Calculations on Ir2Si (space group Fm-3m) with GGA-PBEsol yield a ΔHf of -0.46 eV atom⁻¹.
With GGA-PBEsol, we obtain for the (010) surface of Ge3Si (space group Pmc21) (6.9 Å film, hydrogen-capped) an electron affinity of 3.54 eV.
Calculations on the (11-20) facet of hexagonal Ta4SnC2As (space group #187) (film thickness 8.1 Å) with HISS (remark: doubtful) yield a density of states within about 0.2 eV of the Fermi energy of 0.331 states/eV per atom.
With GGA-PBEsol, we obtain for orthorhombic Li12As2BiP (space group #44) a mixing enthalpy with respect to P-6m2 Li6AsBi and P-6m2 Li6AsP of 4.365 meV/atom.